- MgB9N in R-3m, interstitial Zn: r²SCAN binding energy of one added Zn atom -5.92 eV, voltage for one added Zn atom -2.96 V, volume that one added Zn atom takes up 13.6 Å³, change of the cell's net moment with one Zn atom added 0.98 μB
- low tridymite (SiO2) in Cc, Zn_i defect: r²SCAN binding energy of one added Zn atom -1.97 eV, voltage for one added Zn atom -0.99 V, volume that one added Zn atom takes up 36.5 Å³, change of the cell's net moment with one Zn atom added 0.00 μB
- TaNbC in P3m1, interstitial Zn: r²SCAN binding energy of one added Zn atom -3.96 eV, voltage for one added Zn atom -1.98 V, volume that one added Zn atom takes up 16.8 Å³, change of the cell's net moment with one Zn atom added 0.00 μB
- In2Al4O9 in P-3c1, interstitial Zn: r²SCAN (remark: with the framework broken) binding energy of one added Zn atom -5.25 eV
- Sc6IrO12 in R-3, interstitial Zn: r²SCAN binding energy of one added Zn atom 0.73 eV, voltage for one added Zn atom 0.36 V, volume that one added Zn atom takes up 7.2 Å³, change of the cell's net moment with one Zn atom added 0.00 μB
- ordered Hf0.2Zr0.8N in I4/m, Zn_i defect: r²SCAN (remark: with one N atom pushed out of its site, with the framework broken) binding energy of one added Zn atom -7.52 eV
- La8Ge5Bi in I-4, Zn_i defect: r²SCAN binding energy of one added Zn atom -1.14 eV, voltage for one added Zn atom -0.57 V, volume that one added Zn atom takes up 9.6 Å³, change of the cell's net moment with one Zn atom added 1.44 μB
- Zr5Al3C in P63/mcm, interstitial Zn: r²SCAN binding energy of one added Zn atom -1.24 eV, voltage for one added Zn atom -0.62 V, volume that one added Zn atom takes up 16.1 Å³, change of the cell's net moment with one Zn atom added 0.00 μB